Computed values

Calculations on p-type conduction in MgSc$_2$S$_4$ thiospinel with HSE06+SOC yield a maximum PF/τ at 300 K of 12 ×10¹⁰ W/(m K² s), a maximum PF/τ at 600 K of 35 ×10¹⁰ W/(m K² s) and a maximum PF/τ at 900 K of 55 ×10¹⁰ W/(m K² s).